ωB97M-V//ωB97X-D3(BJ) gives dissociative ionization of gaseous InS by electron impact to form In⁺ + S + 2 e⁻ (remark: not checked against measurements) a thermochemical threshold Eth(0 K) of 8.77 eV.
PBE0-D3(BJ)//ωB97X-D3(BJ) gives dissociative ionization of gaseous PFCl into PF + Cl⁺ + 2 e⁻ by electron impact (remark: not checked against measurements) a thermochemical threshold Eth(0 K) of 16.53 eV.
ωB97M-V//ωB97X-D3(BJ) predicts that NH2⁻ formation from gaseous Rh(NH2)2 by electron-induced ion-pair dissociation, leaving Rh(NH2)⁺ (remark: not checked against measurements) has a thermochemical threshold Eth(0 K) of 9.60 eV.
CCSD(T)//ωB97X-D3(BJ) predicts that the gas-phase dissociative ionization e⁻ + EtPO3H2 → CH2P(O)(OH)2 + CH3⁺ + 2 e⁻ (parent molecule: ethylphosphonic acid) (remark: not checked against measurements) has a thermochemical threshold Eth(0 K) of 13.64 eV.
B2GP-PLYP-D3(BJ)//ωB97X-D3(BJ) predicts that the gas-phase ion-pair formation e⁻ + Ta(O)Me → TaMe⁺ + O⁻ + e⁻ (remark: not checked against measurements) has a thermochemical threshold Eth(0 K) of 13.63 eV.
B2GP-PLYP-D3(BJ)//ωB97X-D3(BJ) predicts that the gas-phase dissociative ionization e⁻ + Ga(OEt) → Ga + OEt⁺ (rearranged) + 2 e⁻ (remark: not checked against measurements) has a thermochemical threshold Eth(0 K) of 10.43 eV.
ωB97M-V//ωB97X-D3(BJ) gives the gas-phase dissociative electron attachment e⁻ + RhBr4 → RhBr3 + Br⁻ (remark: not checked against measurements; a ground state's spin is unsure) a thermochemical threshold Eth(0 K) of -1.85 eV.
B2GP-PLYP-D3(BJ)//ωB97X-D3(BJ) gives electron attachment to an isolated HfCl2(OH) molecule with dissociation into neutral HfCl2 and the OH⁻ anion (remark: not checked against measurements; spin-contaminated) a thermochemical threshold Eth(0 K) of 3.99 eV.
PBE0-D3(BJ)//ωB97X-D3(BJ) predicts that the gas-phase dissociative electron attachment e⁻ + AsHPh → AsPh⁻ + H (remark: not checked against measurements) has a thermochemical threshold Eth(0 K) of 1.63 eV.
PBE0-D3(BJ)//ωB97X-D3(BJ) predicts that the gas-phase dissociative electron attachment e⁻ + SbBr2(NH2) → SbBr2⁻ + NH2 (remark: not checked against measurements; a ground state's spin is unsure) has a thermochemical threshold Eth(0 K) of 0.73 eV.
ωB97M-V//ωB97X-D3(BJ) gives dissociative ionization of gaseous TaFCl2 into TaFCl + Cl⁺ + 2 e⁻ by electron impact (remark: not checked against measurements; a ground state's spin is unsure; spin-contaminated) a thermochemical threshold Eth(0 K) of 18.02 eV.
r2SCAN-D4//ωB97X-D3(BJ) predicts that the gas-phase ion-pair formation e⁻ + CoCp(OH2) → CoCp⁻ + H2O⁺ + e⁻ (remark: not checked against measurements; a structure keeps a stray imaginary mode) has a thermochemical threshold Eth(0 K) of 12.32 eV.
PBE0-D3(BJ)//ωB97X-D3(BJ) predicts that electron attachment to an isolated Os(OH)3 molecule with dissociation into neutral Os(OH)2 and the OH⁻ anion (remark: not checked against measurements; includes a large, rough spin-orbit shift; a ground state's spin is unsure) has a thermochemical threshold Eth(0 K) of 1.91 eV.
CCSD(T)//ωB97X-D3(BJ) predicts that the gas-phase dissociative electron attachment e⁻ + Nb(NtBu)H2 → NbH2 + NtBu⁻ (remark: not checked against measurements; some of this molecule's thresholds have a large triples correction) has a thermochemical threshold Eth(0 K) of 5.66 eV.
ωB97M-V//ωB97X-D3(BJ) gives electron attachment to an isolated PO2(OH) molecule with dissociation into neutral PO2 and the OH⁻ anion (remark: not checked against measurements) a thermochemical threshold Eth(0 K) of 2.84 eV.
PBE0-D3(BJ)//ωB97X-D3(BJ) gives the gas-phase ion-pair formation e⁻ + ZnEt(iPr) → Zn(iPr)⁺ + C2H5⁻ + e⁻ (remark: not checked against measurements) a thermochemical threshold Eth(0 K) of 9.72 eV.
B2GP-PLYP-D3(BJ)//ωB97X-D3(BJ) predicts that the gas-phase dissociative electron attachment e⁻ + GaMe2(OtBu) → GaMe(OtBu)⁻ + CH3 (remark: not checked against measurements) has a thermochemical threshold Eth(0 K) of 1.73 eV.
r2SCAN-D4//ωB97X-D3(BJ) predicts that the gas-phase dissociative electron attachment e⁻ + InMeF → InF⁻ + CH3 (remark: not checked against measurements) has a thermochemical threshold Eth(0 K) of 0.16 eV.
CCSD(T)//ωB97X-D3(BJ) gives H-atom loss on electron ionization of gaseous CF3CHO (products: CF3CO⁺ + H + 2 e⁻) (parent molecule: trifluoroacetaldehyde) a thermochemical threshold Eth(0 K) of 12.47 eV.
B2GP-PLYP-D3(BJ)//ωB97X-D3(BJ) predicts that the gas-phase dissociative electron attachment e⁻ + Si(OH)3(OMe) → Si(OH)2(OMe) + OH⁻ (remark: not checked against measurements) has a thermochemical threshold Eth(0 K) of 4.08 eV.
CCSD(T)//ωB97X-D3(BJ) gives dissociative electron attachment to gas-phase BiBr2 yielding Br⁻ and BiBr (remark: not checked against measurements) a thermochemical threshold Eth(0 K) of -1.11 eV.
PBE0-D3(BJ)//ωB97X-D3(BJ) predicts that Br⁻ formation from gaseous MoO2ClBr by electron-induced ion-pair dissociation, leaving MoO2Cl⁺ (remark: not checked against measurements) has a thermochemical threshold Eth(0 K) of 9.70 eV.
r2SCAN-D4//ωB97X-D3(BJ) gives the gas-phase ion-pair formation e⁻ + Al(vinyl)Cl2 → AlCl2⁻ + C2H3⁺ + e⁻ (remark: not checked against measurements) a thermochemical threshold Eth(0 K) of 10.29 eV.
ωB97M-V//ωB97X-D3(BJ) gives the gas-phase ion-pair formation e⁻ + Ni(CO)3(SMe2) → Ni(CO)3⁻ + Me2S⁺ + e⁻ (remark: not checked against measurements) a thermochemical threshold Eth(0 K) of 8.41 eV.